Computed values

A (0 0 1)-oriented surface of CsPO2H2 in Pnma (11.9 Å film) was studied in r²SCAN, where its surface energy equals 0.1 J/m2.